compound, space group, case, functional, remark, E_surf [J/m²], observed
CuNbO3, #167, "(11-20) face, d_slab = 10.3 Å", MACE-MPA-0 (machine-learned potential), -, 0.43, -
Cu, Fm-3m, "(111) surface, 4.2 Å film", r2SCAN, doubtful: it includes the strain energy of another functional's geometry, 1.53, Cu (Fm-3m): mean surface energy 1.78 J/m²
tetragonal SrHfO3, #140, "(100) face, d_slab = 5.8 Å", PBEsol, doubtful: it includes the strain energy of another functional's geometry, 1.22, -
rutile HfO2, -, "(100) face, d_slab = 7.3 Å", PBE, -, 1.28, -
Mg3Zn2O5, #12, "(100) face, d_slab = 4.4 Å", rigid-ion Morse (force field), -, 2.91, -
rock-salt PbTe, Fm-3m, "(001) surface, 12.9 Å film", WC, -, 0.26, -
rock-salt TiN, Fm-3m, "(001) surface, 6.3 Å film", PBE, doubtful: it includes the strain energy of another functional's geometry, 1.15, -
α-W, -, "(111) face, d_slab = 4.6 Å", revPBE, doubtful: it includes the strain energy of another functional's geometry, 3.40, W (Im-3m): mean surface energy 2.9 J/m² (crystal-vapor)
MnP-type PtSi, -, "(001) face, d_slab = 6.0 Å", PBEsol, doubtful: it includes the strain energy of another functional's geometry, 1.67, -
TiPdSi2, #26, "(010) face, d_slab = 4.8 Å", PET-OMAD-S (machine-learned potential), -, 1.46, -
ScAlN2, #123, "(110) face, d_slab = 10.7 Å", LDA, -, 1.27, -
Si5C, #44, "(100) face, d_slab = 3.5 Å", PET-OMat-S (machine-learned potential), -, 1.04, -
Cu2Sb-type MnAlGe, #129, "(001) face, d_slab = 17.5 Å", PBE, doubtful: it includes the strain energy of another functional's geometry, 1.19, -
TaGeSi, #43, "(010) face, d_slab = 10.9 Å", PBE, doubtful: it includes the strain energy of another functional's geometry, 1.72, -
α-quartz GeO2, P3221, "(0001) surface, 7.7 Å film", SevenNet-0 (machine-learned potential), -, 0.80, -
wurtzite InN, P63mc, "(11-20) surface, 3.5 Å film", PBEsol, -, 1.22, -